Simulation summary

monoclinic HfO₂ in P2₁/c, monoclinic, defect pair of a substitutional magnesium impurity at the hafnium site and a substitutional tin impurity at the hafnium site, charge -1, spin 1/2, about C1 symmetry, nucleus: Sn with 7 O at 2.04 to 2.36 Å, part of the defect, 2.21 Å from the atom with the most spin by hybrid DFT (HSE06) (remark: this charge is never the stable one) → site spin magnetisation (Voronoi-cell integration) -0.005 electrons, PAW-sphere s spin population of the atom -0.003 electrons, net p-electron spin within the atom's projector augmented-wave sphere -0.005 electrons, d-orbital spin population in the atom's PAW sphere -0.002 electrons